Calculated properties

* non-crystalline In–Ga–Zn oxide with [In]:[Ga]:[Zn] = 2:1:3, Zn atom (bonded to 4 O; 2.81 Å from the defect) at an O vacancy (charge +2; the missing O was bonded to 3 In and 1 Zn; nearest metals In at 2.1 Å, In at 2.4 Å, In at 2.7 Å, Zn at 2.8 Å and Zn at 3.4 Å): r2SCAN (remark: such values missed their lab check; a learned potential made the glass; includes a lasting rearrangement of the glass) ⁶⁷Zn NQCC (C_Q) 19.5 MHz, quadrupole asymmetry parameter η 0.73
* a-InGaO (In:Ga = 1:2), O atom (bonded to 2 In and 2 Ga; 2.58 Å from the defect) at an O vacancy (charge +2; the missing O was bonded to 1 In and 2 Ga; nearest metals Ga at 2.1 Å, Ga at 2.2 Å, In at 2.9 Å, In at 3.3 Å and Ga at 3.4 Å): HSE06 on r²SCAN geometries (remark: such values missed their lab check; a learned potential made the glass) C_Q(¹⁷O) 4.03 MHz
* CH3 on Ir(111) in the presence of preadsorbed Cp (1.9 × 10¹⁴ cm⁻²), surface cell area 1.61 nm²: rev-vdW-DF2 (remark: the layer has a lower arrangement that the search missed) q_ads (Bader) -0.19 e, change in work function due to adsorption 0.01 eV, highest-frequency harmonic mode of the adsorbate 3003 1/cm
* a-TeO2, reaction Te-O + NH3 → Te-NH2 + H-O of one molecule with one Te-O bond, attack at the Te of one TeO4 unit, 1.99 Å bond taken as typical, leaving O shared by 2 Te with a bridging angle of 126°: PBE0-D3(BJ) on r²SCAN+rVV10 geometries (remark: not checked against measurements; a learned potential made the glass) energy of the pre-reaction complex relative to the gas-phase molecule and the bare glass -0.35 eV
* amorphous In-Zn oxide (In:Zn = 2:1), O atom (bonded to 3 In at 2.13 to 2.18 Å), defect-free, quenched sample 3: r²SCAN with semicore states (remark: such values missed their lab check; a learned potential made the glass) C_Q(¹⁷O) 3.36 MHz
* aqueous cleavage of the Si-C bond of Si(OH)2-CH2 in the ring Si(OH)2CH2(SiH2CH2)2 (a cluster model of SiC or SiCO) by HF, 1 M etchant, 3 more waters treated explicitly, associative channel: r²SCAN-D4/SMD//B3LYP-D4 (remark: this method missed its lab check; a lower path may exist) Gibbs free energy barrier at 25 °C (largest rise from the reactants or any preceding minimum) 156.9 kJ/mol, log10 of the per-bond transition state theory rate in s⁻¹ at 25 °C in 1 M etchant -14.7
* non-crystalline In–Ga–Zn oxide with [In]:[Ga]:[Zn] = 10:1:1, H atom (neighbours In at 1.89 Å (which has 4 O), In at 2.13 Å (5 O); nearest O at 2.48 and 2.48 Å) at an O vacancy holding one H (charge -1; as H on metal; the missing O was bonded to 3 In and 1 Ga; nearest metals In at 1.8 Å, Ga at 1.9 Å, In at 2.4 Å, In at 2.8 Å and In at 3.4 Å): r2SCAN (remark: such values missed their lab check, which had only other elements; a learned potential made the glass; it may ionize in a larger cell; metals trap two of the electrons, and in HSE06 such forms are almost never as stable as charge +1) ²H quadrupole coupling constant C_Q 0.033 MHz, quadrupole asymmetry parameter η 0.56
* chromium segregated at the Mo(001)∥TiN(001) coincidence interface, A = 0.79 nm² per solute, coincidence lattice of 8:9 surface meshes, azimuthal rotation 45°, TiN strained by -0.7% and -0.7%: PBEsol (remark: the same calculation in r2SCAN missed its lab check; an idealized interface, with no sites tried inside the TiN) Rice-Wang change in cleavage work per impurity atom (negative when embrittling), impurity left on the Mo side of the cleaved interface 0.66 eV
* Si_2O≡Si• dangling bond with added SH, near the HfSiO4/Si(001) interface, 0.6 Å from the bottom HfSiO4/Si(001) interface (interface 2), on the Si side: r2SCAN (remark: one site in one model; the site was built around H, so may be tight; a lower structure may be missing; not checked against measurements) SH binding energy (positive = bound) vs. the free radical, charge state 0 before and after 2.77 eV, E_b (positive = bound) vs. free SH radical, E_F = E_VBM of Si 2.68 eV, binding energy (positive if bound) relative to a free SH radical, Fermi level at mid-gap of Si 2.77 eV, binding energy of SH relative to the free radical (positive = bound), Fermi energy at the Si conduction band edge 2.77 eV
* interstitial O near the SiO2/Si0.5Ge0.5(001) interface, with Si0.5Ge0.5 strained to match Si, 0.1 Å deep in Si0.5Ge0.5 from interface 1, bonded to 2 Si in the 0 charge state and to 2 Si in the -2 state: TASK (remark: one site in one model; one charge is only metastable; its rebonding leaves an atom further out short of a bond; the same calculation in HSE06 missed its lab check) thermodynamic charge transition level ε(0/-1) referenced to the Si0.5Ge0.5 valence band maximum 3.19 eV, thermodynamic charge transition level ε(0/-2) referenced to the Si0.5Ge0.5 valence band maximum 1.77 eV
* rhombohedral LaAlO3 (R-3c, no. 167), interstitial copper: DD-RSH-CAM (remark: a lower state may be missing; less sure for a partly filled d or f shell; r2SCAN misplaces the host's 4f levels; the host's gap may be too wide; this method missed its lab check) trap level E_t − E_v (3+/2+) 0.55 eV, trap depth E_c − E_t (3+/2+) 5.87 eV, trap level E_t − E_v (2+/+) 3.52 eV, trap depth E_c − E_t (2+/+) 2.90 eV
* a-InGaO (In:Ga = 1:5), O atom (bonded to 1 In and 2 Ga at 1.84 to 2.36 Å), quenched, defect-free, sample ID 5: LAK on r²SCAN geometries (remark: such values missed their lab check; a learned potential made the glass) C_Q(¹⁷O) 3.83 MHz